Calculated properties

Q: What does PBEsol ΔSCF on r²SCAN+rVV10 geometries give for a surface N atom (bonded to H and Si, and to Si of the adsorbate; donating an H bond to N; level with the adsorbate-free surface's top heavy atom) beside the adsorbed product of the step N-H* + SiI4 → N-SiI3* + HI on (0001) surface of β-Si$_{3}$N$_{4}$ with NH$_{2}$ and NH coverages of 6.0 and 6.0 nm⁻² (θ = 0.67 nm⁻²) (remark: its lab check passed, but had no case like this; the product may have lower forms)?
A: The N 1s core-level binding energy (CLBE, from the surface's pre-adsorption vacuum level, aligned to one measured peak) is 401.70 eV and the N 1s BE shift from the substrate signal is 1.15 eV.

Q: What does r2SCAN meta-GGA give for $\mathrm{N_{S}}$–$\mathrm{N_{S}}$ in tungstenite (WS$_{2}$) [P6$_{3}$/mmc] (2H polytype, at the measured lattice, charge 0, Cs symmetry, local vibrational mode: the highest of 8, shared by the defect's N and N)?
A: The proportion of the vibrational mode's kinetic energy carried by the other atom of the defect's N pair is 0.47, the kinetic energy distribution (KED) fraction for one of the two N atoms in the defect is 0.45 and the vibration angle from the c-axis for the other defect N atom is 19 °.